Computed values

With LDA, we obtain for neutral O_i in ScCoBN (P4/nmm) (32-atom host supercell, chemical potentials taken from the elemental phases) (remark: doubtful: it includes the strain energy of another functional's geometry) a formation energy E_f of 0.48 eV.

Calculations on neutral Sr_i in Sr2Pd4SnSb3 (P-4m2) (30-atom host supercell, chemical potentials taken from the elemental phases) with r2SCAN yield a formation energy E_f of 2.28 eV.

Calculations on neutral V_Mo (site 1 of 3) in Mo2N3 (Cm) (in the nitrogen-rich limit, using a cell of 30 atoms) with HSE06 (remark: doubtful: it includes the strain energy of another functional's geometry) yield a formation energy E_f of 6.41 eV.

Calculations on neutral V_In (site 3 of 6) in In6AlP6Sb (R3m) (42-atom host supercell, chemical potentials taken from the elemental phases) with r2SCAN yield a formation energy E_f of 1.39 eV.

Calculations on neutral V_P (site 4 of 4) in InAl4P4Sb (R3m) (40-atom host supercell, chemical potentials taken from the elemental phases) with HSE06 (remark: doubtful: it includes the strain energy of another functional's geometry) yield a formation energy E_f of 4.26 eV.

With r2SCAN, we obtain for a neutral Al vacancy (14-fold site) in Ru2NiCuAl2 (P4mm) (24-atom cell, from the pure elements) a formation energy E_f of 4.04 eV.

With HSE06+D3(BJ), we obtain for a neutral Pt-on-Se antisite (site 1 of 4) in TaPt3Se8 (P-3m1) (36-atom cell, from the pure elements) (remark: doubtful: it includes the strain energy of another functional's geometry) a formation energy E_f of 2.01 eV.

Calculations on neutral V_Ni (site 1 of 3) in PtNi5Al6 (Pmmm) (24-atom host supercell, chemical potentials taken from the elemental phases) with SOGGA11 (remark: doubtful: it includes the strain energy of another functional's geometry) yield a formation energy E_f of 0.45 eV.

Calculations on neutral V_O (site 2 of 2) in MgZnO2 (Pmc2_1) (32-atom host supercell, chemical potentials taken from the elemental phases) with SevenNet-0 (machine-learned potential) yield a formation energy E_f of 5.47 eV.

With r2SCAN+D3(BJ)-ATM, we obtain for a neutral O vacancy (site 4 of 10) in Mg2HfTi3O10 (Cm) (48-atom cell, from the pure elements) (remark: doubtful: it includes the strain energy of another functional's geometry) a formation energy E_f of 6.32 eV.

Calculations on neutral V_Te (next to 2 Nb and 1 Re) in NbReS2Te2 (Imm2) (36-atom host supercell, chemical potentials taken from the elemental phases) with r2SCAN yield a formation energy E_f of 1.66 eV.

With LDA, we obtain for neutral H_i in TiTaAl4 (Cmcm) (36-atom host supercell, chemical potentials taken from the elemental phases) (remark: doubtful: it includes the strain energy of another functional's geometry) a formation energy E_f of -0.01 eV.

Calculations on neutral V_Sb (3-fold site) in Sb2S2Se (C2/m) (30-atom host supercell, chemical potentials taken from the elemental phases) with r2SCAN+D3(BJ) (remark: doubtful: it includes the strain energy of another functional's geometry) yield a formation energy E_f of 2.44 eV.

Calculations on a neutral Ag-on-Y antisite in Ca3Y3AgS8 (R-3m) (30-atom cell, from the pure elements) with PET-MAD-S 1.6 (machine-learned potential) yield a formation energy E_f of 5.91 eV.

Calculations on neutral In_i in InMnTiS3 (Cmcm) (36-atom host supercell, chemical potentials taken from the elemental phases) with PET-OMat-S (machine-learned potential) (remark: not the ground state) yield a formation energy E_f of 1.84 eV.

With PET-MAD-S 1.6 (machine-learned potential), we obtain for neutral V_Ta (site 1 of 2) in Ta2Sn3SSe9 (P3m1) (45-atom host supercell, chemical potentials taken from the elemental phases) (remark: doubtful: it includes the strain energy of another functional's geometry) a formation energy E_f of 3.73 eV.

Calculations on neutral V_O (site 3 of 4) in Be2La2O5 (C2/c) (36-atom host supercell, chemical potentials taken from the elemental phases) with SevenNet-0 (machine-learned potential) yield a formation energy E_f of 6.99 eV.

Calculations on neutral Mg_i in MgCd2Se3 (Cm) (24-atom host supercell, chemical potentials taken from the elemental phases) with r2SCAN-L (remark: doubtful: it includes the strain energy of another functional's geometry) yield a formation energy E_f of 1.30 eV.

With HSE06, we obtain for neutral V_Al (site 1 of 2) in α′-aluminum hydride (in the aluminum-rich limit, using a cell of 72 atoms) (remark: doubtful: it includes the strain energy of another functional's geometry) a formation energy E_f of 4.20 eV.

Calculations on neutral Mg_Ga (3-fold site) in Mg2La3Ga9 (C2/m) (28-atom host supercell, chemical potentials taken from the elemental phases) with HSE06 (remark: doubtful: it includes the strain energy of another functional's geometry) yield a formation energy E_f of 0.63 eV.

Calculations on a neutral Pt vacancy in LaPt2Zn2 (P4/mmm) (30-atom cell, from the pure elements) with r2SCAN yield a formation energy E_f of 2.34 eV.

With r2SCAN, we obtain for neutral Te_Sb in AuSbTe2 (Cmmm) (32-atom host supercell, chemical potentials taken from the elemental phases) a formation energy E_f of 0.01 eV.

Calculations on neutral V_Ag (6-fold site) in Ag7In6 (R-3m) (in the silver-rich limit, using a cell of 26 atoms) with BEEF-vdW (remark: doubtful: it includes the strain energy of another functional's geometry) yield a formation energy E_f of 0.15 eV.

With LDA, we obtain for neutral S_Se in KBiSSe (R3m) (28-atom host supercell, chemical potentials taken from the elemental phases) (remark: doubtful: it includes the strain energy of another functional's geometry) a formation energy E_f of -0.12 eV.

Calculations on neutral V_Nb (site 2 of 2) in α-niobium dioxide (I4_1/a) (in the oxygen-rich limit, using a cell of 48 atoms) with MACE-MPA-0 (machine-learned potential) yield a formation energy E_f of -5.46 eV.

Calculations on neutral Al_Mo (8-fold site) in TaWMo4Al2 (R-3m) (32-atom host supercell, chemical potentials taken from the elemental phases) with r2SCAN (remark: doubtful) yield a formation energy E_f of -0.78 eV.

With vdW-DF3-opt1, we obtain for neutral C_i in Zr2AuAg (P4mm) (32-atom host supercell, chemical potentials taken from the elemental phases) (remark: doubtful: it includes the strain energy of another functional's geometry) a formation energy E_f of 0.52 eV.

Calculations on neutral Pd_Ti (site 1 of 2) in Ti2PdSi2 (C2/m) (30-atom host supercell, chemical potentials taken from the elemental phases) with PBEsol yield a formation energy E_f of 0.79 eV.

With r2SCAN+SOC, we obtain for neutral W_Mo (next to 6 Mo and 2 W) in WMo8 (I4/mmm) (in the tungsten-rich limit, using a cell of 27 atoms) (remark: doubtful: it includes the strain energy of another functional's geometry) a formation energy E_f of 0.03 eV.

Calculations on a neutral Sr vacancy (10-fold site) in Sr2OTe (P4/nmm) (32-atom cell, from the pure elements) with PBEsol yield a formation energy E_f of 5.76 eV.

Calculations on neutral As_Ga in InGaAl4As6 (P3m1) (48-atom host supercell, chemical potentials taken from the elemental phases) with HSE06 (remark: doubtful: it includes the strain energy of another functional's geometry) yield a formation energy E_f of 2.29 eV.

With PET-OMAD-S (machine-learned potential), we obtain for neutral Rh_As (5-fold site) in Ca2TiRh4As3 (P-4m2) (30-atom host supercell, chemical potentials taken from the elemental phases) a formation energy E_f of 2.47 eV.